Calculated properties

| Formula | Symmetry | Functional | Remark | ε(0) | observed |
|---|---|---|---|---|---|
| SrHfF6 | #67 | DFT (r2SCAN) | has imaginary modes | 10 | - |
| CsMnF4·2H2O | #15 | r2SCAN+U and HSE06 | - | 5 | - |
| FeRuO4 | #14 | r2SCAN+U and HSE06 | - | 41 | - |
| SrHfGe2O7 | #5 | DFT (r2SCAN) | - | 12 | - |
| Ca5Al2Sb6 | Pbam | r2SCAN and r2SCAN+rVV10 | - | 18 | - |
| spinel Y2MgS4 | - | DFT (r2SCAN) | - | 12 | - |
| YPSe3S | P-1 | r2SCAN and r2SCAN+rVV10 | - | 9 | - |
| SnS2 | #166 | r2SCAN and r2SCAN+rVV10 | - | 11 | SnS2 (P-3m1): static permittivity = 17.8 (in the basal plane, infrared reflectivity) |
| CaBi2FeO6 | #146 | r2SCAN+U and HSE06 | - | 32 | - |
| PdGeO4 | #12 | r2SCAN and r2SCAN+rVV10 | - | 11 | - |
| Mg3CdO4 | #47 | DFT (r2SCAN) | - | 16 | - |
| Ho2(C2O4)(HPO3)2·4H2O | #2 | DFT (r2SCAN) | - | 6 | - |
| MoCr2Si6 | C222 | DFT (r2SCAN) | - | 55 | - |
| ZnTa2O6 | #150 | DFT (r2SCAN) | - | 40 | ZnTa2O6 (Pbcn): static permittivity = 38 (ceramic, at microwave frequency) |
| Sr2NCl | #166 | DFT (r2SCAN) | - | 14 | - |
| double perovskite Ba2InSbO6 | - | DFT (r2SCAN) | - | 18 | Ba2InSbO6 (tetragonal): static permittivity = 15.2 (at 1 MHz) |
| PtInF6 | #2 | r2SCAN and HSE06 | - | 6 | - |
| ZnGa2Te2S2 | #1 | r2SCAN and r2SCAN+rVV10 | - | 10 | - |
| ramsdellite TiO2 | Pnma | DFT (r2SCAN) | - | 54 | TiO2 (phase not stated): static permittivity = 100 (same at 1 MHz) |
| Sr2HoMoO6 | #14 | r2SCAN+U and HSE06 | - | 28 | - |
| AgRhF4 | P21/c | DFT (r2SCAN) | - | 10 | - |
| LiScP2O7 | #4 | DFT (r2SCAN) | - | 7 | - |
| Ca2MgS3 | #164 | DFT (r2SCAN) | - | 12 | - |
| CuCdVO4 | #63 | DFT (r2SCAN) | - | 13 | - |